- gas-phase dissociation Al(nPr)Cl2 → Al(nPr)Cl + Cl: CCSD(T)//ωB97X-D3(BJ) (remark: not checked against measurements) BDE at 0 K 5.10 eV
- the gas-phase dissociation BrNO → NBr + O: r2SCAN-D4//ωB97X-D3(BJ) (remark: not checked against measurements) BDE at 0 K 5.56 eV
- unimolecular decomposition of HONO(g) to NO₂(g) and H(g), parent molecule: nitrous acid: PBE0-D3(BJ)//ωB97X-D3(BJ) (remark: not checked against measurements) BDE at 0 K 3.04 eV
- the gas-phase dissociation Ge(O)Me2 → GeMe2 + O: PBE0-D3(BJ)//ωB97X-D3(BJ) (remark: not checked against measurements; a structure keeps a stray imaginary mode) BDE at 0 K 4.68 eV
- reaction CaO(g) → Ca(g) + O(g): r2SCAN-D4//ωB97X-D3(BJ) (remark: not checked against measurements) BDE at 0 K 4.72 eV
- gas-phase fragmentation of C₄H₂ into two identical C₂H units, parent molecule: butadiyne: r2SCAN-D4//ωB97X-D3(BJ) (remark: not checked against measurements) BDE at 0 K 6.98 eV
- the gas-phase dissociation PFBr2 → PBr2 + F: PBE0-D3(BJ)//ωB97X-D3(BJ) (remark: not checked against measurements) BDE at 0 K 4.71 eV
- the gas-phase dissociation HfMeF2 → HfMeF + F: CCSD(T)//ωB97X-D3(BJ) (remark: not checked against measurements; the spin-orbit correction may lower a closed shell slightly too much) BDE at 0 K 6.68 eV